derived from HSE06, and from a hydrogen-like model (on r2SCAN+rVV10's band mass), and from the study of a defect (r2SCAN+rVV10, against HSE06's band edges) gives a chlorine-for-selenium substitution (Cl_{Se}) in Bi4As2Se3 in P-3m1, trigonal a charged-defect formation energy of ionized chlorine (Fermi energy at the CBM) of 0.15 eV.